NaTlTa2O7 (Imma) was studied in G₀W₀@r²SCAN, where its calculated band gap by G0W0 equals 2.77 eV.
Within r2SCAN, orthorhombic AlGeLi3Se5 (No. 33) is found to have a volume of 23.6 Å³/atom.